Computed values

GGA-PBEsol run on Ga2Al2PBi3 in P3m1 finished: volume per atom = 29 Å^3/atom
optPBE-vdW run on In2BNP2 in Cm finished: volume per atom = 18 Å^3/atom
r²SCAN run on NaGeSb in P6_3mc finished: volume per atom = 28 Å^3/atom
OFR2 run on PtPdNi2Si2 in P4mm, uniaxial [001] strain of +0.8% finished: volume per atom = 13 Å^3/atom
HISS+SOC run on Ba2RhPd in R3m, uniaxial [1-100] strain of +1.5% finished: volume per atom = 38 Å^3/atom
GGA-PBEsol run on HgZn3STe3 in R3m finished: volume per atom = 27 Å^3/atom
HSE run on Ta10VMo in C2/m finished: volume per atom = 18 Å^3/atom
r2SCAN-L run on Ti2Ru3P2 in R3m finished: volume per atom = 14 Å^3/atom